Computed values

Compound, Space group, Case, Theory, Remark, Result
diamond cubic Si, Fd-3m, "Zn on Si's site next to interstitial Cu, charge 0, spin 1/2, about Cs symmetry", hybrid DFT (HSE06), -, combined contribution of all copper atoms to the net spin magnetisation 0.06 electrons; combined contribution of all silicon atoms to the net spin magnetisation 0.85 electrons; combined contribution of all zinc atoms to the net spin magnetisation 0.10 electrons
amorphous In-Ga-Zn oxide (In:Ga:Zn = 1:3:2), -, "O atom (bonded to 1 In, 1 Ga and 1 Zn; 3.56 Å from the defect) at interstitial H (charge +1; as a hydroxyl; nearest metals Zn at 2.5 Å, In at 2.7 Å, Zn at 2.8 Å, Ga at 3.0 Å and Zn at 3.0 Å)", DFT (r2SCAN), such values missed their lab check; a learned potential made the glass, ¹⁷O quadrupolar coupling constant C_Q 3.46 MHz; quadrupolar asymmetry parameter ηQ 0.42
gaseous CoCp, -, name: (cyclopentadienyl)cobalt, ωB97X-D3(BJ), -, centre-to-ligand Co–C distance 2.116 Å
h-BN, -, "defect pair of a H interstitial and a N vacancy defect, at the measured lattice, charge -1, C1 but nearly Cs symmetry, local vibrational mode: the only one, mainly a stretch of B-H", DFT (r2SCAN), -, harmonic frequency shift on replacing the defect's hydrogen with deuterium -724.9 1/cm; H/D wavenumber ratio in the harmonic approximation on deuteration of the defect 1.355; harmonic frequency shift Δω for ¹⁰B relative to ¹¹B at a boron site 1.17 Å away from the defect's hydrogen 11.1 1/cm
InGaZnO4, P2/m, "interstitial N, with its cations ordered, in its lowest form at each charge", DD-r2SCAN, not checked against measurements, trap level Et − Ev (2+/0) 2.37 eV; ∂(ε(+2/0) − E_VBM)/∂P -15 meV/GPa; pressure coefficient of the energy separation from the (+2/0) level up to the CBM 38 meV/GPa
a-HfO2 (6.7 OH/nm²), -, "trimethylgallium adsorbed, A = 1.19 nm², P = 10 Pa", transition-state theory on rev-vdW-DF2//r2SCAN+rVV10, not checked against measurements; one patch of a glass that a learned potential made, "log10 θ_mol,eq (fractional, non-reactive) at 250 °C -6.2"
ScNiC2, "P4/nmm, #129", r2SCAN-relaxed structure, PBEsol + Boltzmann transport with a constant mean free path, not checked against measurements, "Δρ⊥/ρ0 (orbital, averaged over three axes, Bλ = 100 T·nm) 0.77 %; Δρ⊥/ρ0 (orbital, averaged over three axes, Bλ = 1000 T·nm) 24 %; orbital LMR at B × MFP = 100 T nm (mean of three axes) 0.44 %; orbital LMR at B × MFP = 1000 T nm (mean of three axes) 11 %"
reaction AlH3(N(CH3)3)* → AlH2(N(CH3)3)* + H* on Al-terminated θ-CuAl2(001), -, -, RPBE//rev-vdW-DF2, this method puts whole depositions too far uphill, "surface reaction energy ΔE, each adsorbate in its own cell 0.25 eV"